| formula | case | functional | remark | ΔBE(As 3d) vs. the interior average of defect-free In$_{0.5}$Ga$_{0.5}$As [eV] |
|---|---|---|---|---|
| Al$_2$O$_3$/As-terminated In$_{0.5}$Ga$_{0.5}$As(001) | As atom (bonded to 1 Ga at 2.47 Å, 1 As at 2.50 Å and 1 In at 2.65 Å; 5.1 Å from the defect's centre; 0.9 Å into the In0.5Ga0.5As from the interface) at a regular As-As bond with added F (charge -1; 0.2 Å into the In0.5Ga0.5As from the interface) in a stack | r²SCAN ΔSCF on HSE06 geometries | atoms' shifts narrowly missed their lab check; one small model of the interface; the alloy is an ordered stand-in; the passivant doesn't stay bonded at the defect | 0.14 |